Simulation summary

Within r²SCAN, tetragonal InSc (P4/mmm) is found to have a ρph(300 K) in the ab plane of 21.92 micro-ohm cm, a phonon resistivity ρph parallel to c at T = 300 K of 17.24 micro-ohm cm, an electron-phonon coupling constant λ of 0.184 and an electron MFP at 300 K of 8.500 nm. orthorhombic Ca2CdNi2 (Immm) was studied in LDA, where its DOS within ~0.2 eV of EF equals 0.527 states/eV per atom. monoclinic Ag2HgSiSTe3 (Cm) was studied in r2SCAN+D3(BJ), where its calculated lowest direct bandgap equals 0.671 eV. monoclinic Na2TiCrS4 (P2/m) was studied in WC (remark: doubtful), where its DOS within ~0.2 eV of EF equals 0.420 states/eV per atom.